Calculated properties

## Sc4As2BiSb (R-3m), SL with (m, n) = (2, 2)
PBEsol results
V/N: 22.5 Å³ per atom

## HgIn4SeTe2 (P2/m)
r²SCAN results
V/N: 28.4 Å³ per atom

## CuZr2P2 (P6_3/mmc)
PBEsol results
V/N: 16.0 Å³ per atom

## AlCoGe (P4/nmm)
PET-OMat-S (machine-learned potential) results
V/N: 14.3 Å³ per atom